First-principles data

W on the Ni site at the (011) twin boundary in MnP-type NiSi, substituting for Ni 2.7 Å from the boundary plane, one solute atom per 0.66 nm² by r2SCAN (remark: not checked against measurements) -> ΔE_seg from a substitutional site in bulk NiSi (negative = attractive) -0.16 eV